Calculated properties

Q: What does r2SCAN+SOC give for C2 Nb1 Ta1 (P-6m2)?
A: The average volume per atom is 12 Å³/atom.

Q: What does DFT (PBEsol) give for MnFePtNi (Pmm2) (-1.5% biaxial strain in the (001) plane)?
A: The calculated VBM–CBM gap is 0.0 eV.